DFT results

Formula	Case	Functional	Remark	Result
amorphous SiO2 with a surface OH density of 4.1 nm⁻²	etch step (*O)3SiF + SF4(g) → (*O)2SiF2 + *OSF3 (SF4 breaking the Si-O back bond), cleavage of the 1.60 Å bond of the Si initially coordinated by F at 1.58 Å and O at 1.60, 1.61 and 1.63 Å, cell area 1.45 nm²	HSE06-D3(BJ)//r²SCAN+rVV10 with a ωB97M-V cluster correction	not checked against measurements; one patch of a glass that a learned potential made; one site of one small amorphous model; the reference surface relaxed to a lower form; the surface is metastable, as it has a lower form	energy of adsorption before reaction (negative = favourable) -0.52 eV; product energy relative to the separated reactants 0.29 eV
clean Si(001)-2×1, with its top two layers of Ge	reaction Ge2H6(g) → GeH3* + GeH3* (dissociative adsorption; the two halves go to facing atoms of two dimer rows) at whichever two nearby dimer atoms give the lowest path (bare Ge and bare Ge), 2.36 nm² cell	RPBE//r²SCAN+rVV10	not checked against measurements	ΔE_ads before reaction (negative if bound) 0.18 eV; reaction energy from separated reactants to product -0.43 eV; best-site reaction energy, separated reactants to product (best of the sites found) -0.99 eV
hydroxylated m-HfO2(-111) with 2.3 terminal and 2.3 bridging OH groups per nm²	reaction O-H* + Ir(acac)3 → O-Ir(acac)2* + Hacac (first ligand exchange), A = 1.31 nm² per surface cell	r²SCAN+rVV10	not checked against measurements; a structure isn't fully relaxed; that state lies past the path's highest saddle	ΔE_ads before reaction (negative if bound) -2.20 eV
Si(100)-(2×1):Cl with one Cl on each dimer atom	etch step (*Ge)(*Si)SiCl2 + HCl(g) → (*Si)SiCl3 + *GeH (HCl breaking the Si-Ge back bond; once the site has reacted with 1 Cl2; Ge in place of one of the site's Si neighbours), surface area of 1.18 nm² per cell	r²SCAN+rVV10	not checked against measurements; includes the strain of a crowded layer	adsorption energy of the reactant in the initial state, negative when bound -0.11 eV; reaction energy relative to the separated reactants -0.95 eV
4H-polytype SiC(0001) covered by H	reaction SiH4(g) + H* → SiH3* + H2(g) (exchange with a surface group; the molecule's Si atom gives one of its own H atoms to the leaving group, and takes the surface's) at a surface Si atom, A = 0.98 nm² per surface cell	RPBE//r²SCAN+rVV10	not checked against measurements	ΔE_ads before reaction (negative if bound) 0.06 eV; reaction energy with both reactants and products at infinite separation 2.18 eV; reaction energy to the adsorbed product state, referenced to the separated reactants, before desorption 2.19 eV; E_des (product) -0.01 eV
otherwise Cl-saturated Ge(001)(2×1)	reaction SiHCl3(g) → SiHCl2* + Cl* (dissociative adsorption) at the two atoms of one dimer (bare Ge and bare Ge), A = 2.56 nm² per surface cell	HSE06-D3(BJ)//r²SCAN+rVV10	not checked against measurements	ΔE_ads before reaction (negative if bound) -0.82 eV; reaction energy from separated reactants to product -1.52 eV
(0001) face of β-Si3N4 bearing 6.0 NH2 and 6.0 NH per 100 Å²	reaction N-SiH(NMe2)2* + NH2 → N-Si(NMe2)2* + NH3 (hydrogen abstraction by a radical; following N-H* + SiH(NMe2)3 → N-SiH(NMe2)2* + HNMe2; the grafted Si is bonded to one NH of the surface), in-plane supercell area of 1.50 nm²	HSE06-D3(BJ)//r²SCAN+rVV10	not checked against measurements; no other adsorption site was searched	pre-reaction adsorption energy (negative = energetically favorable) -0.18 eV
fully strained Si0.75Ge0.25(001)-(2×1) on the Si lattice, Cl-covered, in-plane strain −1.0%	reaction H2(g) + Cl* → H* + HCl(g) (exchange with a surface group; the two bonds swap partners) at a surface Si atom, A = 2.36 nm² per surface cell	RPBE//r²SCAN+rVV10	not checked against measurements; one random arrangement of the alloy	ΔE_ads before reaction (negative if bound) 0.01 eV; reaction energy with both reactants and products at infinite separation 0.49 eV; reaction energy to the adsorbed product state, referenced to the separated reactants, before desorption 0.51 eV; E_des (product) -0.02 eV